DFT results

(NH4)2BiTeF3 in P3m1; optB86b-vdW; theoretical density: 3.64 g cm⁻³; ΔE vs. competing phases: 39 meV atom⁻¹
Bi4TaV3O16 in P2; r²SCAN+U; theoretical density: 7.34 g cm⁻³; ΔE vs. competing phases: 31 meV atom⁻¹
SnHf2Pt3S12 in C2/m; r²SCAN+rVV10; theoretical density: 6.26 g cm⁻³; cohesive energy: 4.88 eV atom⁻¹
Si3O6S in Cm; r²SCAN+rVV10; theoretical density: 1.79 g cm⁻³; ΔE vs. competing phases: 65 meV atom⁻¹; cohesive energy: 6.15 eV atom⁻¹